Calculated properties

Crystal  Symmetry  Case  Theory  Remark  Surface energy per unit area [J m-2]
LuBiO2  R-3m  (01-15) surface  r²SCAN  -  0.81
rhombohedral Ca2Pd3Cu(02-21) slab  R-3m  -  r²SCAN+rVV10  -  1.41
cubic Rb3SbS3(110) slab  P213  -  r²SCAN  -  0.23
orthorhombic Hf2VFeAl2(101) slab  Cmcm  -  r²SCAN  -  2.04
tetragonal CuCd2InS4(102) slab  I-4  -  r²SCAN+rVV10  -  0.64
HfZr2O  Pnna  (112) surface  r²SCAN  -  1.99
BiFe7(PO4)8  P1  (001) surface  r²SCAN+U  -  0.60
Mg2Pt2Ga  Immm  (013) surface  r²SCAN  -  1.22
1T-moly disulfide(10-11) slab  P-3m1  -  r²SCAN+rVV10  perhaps lowered by a distortion  0.35
trigonal Fe5Ge(10-12) slab  P-3m1  -  r²SCAN+rVV10  -  2.47
Hf3GaN  Cmcm  (130) surface  r²SCAN  -  1.85
monoclinic SmNi3Zn9(011) slab  C2/m  without spin polarization  r²SCAN  -  1.39
tetragonal Mo8BrF47(310) slab  I4mm  -  r²SCAN+rVV10  perhaps lowered by a distortion  0.03
YbAu2In  Fm-3m  (211) surface  r²SCAN+rVV10  -  1.19
trigonal Co2AlSn2(0001) slab  P-3m1  without spin polarization  r²SCAN  -  0.78
cubic ordered Mg0.75Cd0.25Te(100) slab  P-43m  -  r²SCAN+rVV10  -  0.60
weberite-type La3TaO7(101) slab  -  -  r²SCAN  -  0.88
titanium aluminium carbide 312 MAX phase(0001) slab  -  -  GGA-PBEsol  -  2.07
Ca2MnGe2O7  P-421m  (102) surface  r²SCAN  -  0.88
Bi8Al7Cr(BO3)16  P1  (001) surface  r²SCAN  -  0.91
orthorhombic Y6RhAg5(010) slab  Cmmm  -  r²SCAN  -  1.05
trigonal Zr9O2N4(11-21) slab  P-3c1  -  GGA-PBEsol  -  2.37
AgHg2BSe4  I-42m  (110) surface  r²SCAN+rVV10  -  0.36
Mn3RhN antiperovskite(210) slab  -  -  r²SCAN  -  1.87